DFT results

compound & symmetry & functional & result \\
\hline
Ag$_{4}$PbSnTe$_{4}$ & P4mm & HSEsol & energy above competing phases 21 meV/atom \\
Al$_{3}$VO$_{6}$ & P$\bar{1}$ & r2SCAN+U & energy above competing phases 22 meV/atom \\
LiBaAgS$_{2}$ & I$\bar{4}$m2 & r2SCAN+rVV10 & energy above competing phases 25 meV/atom \\
HfV$_{6}$Sn$_{2}$Ge$_{4}$ & P6/mmm & r²SCAN & energy above competing phases 43 meV/atom; states at Fermi level 0.47 per eV per atom \\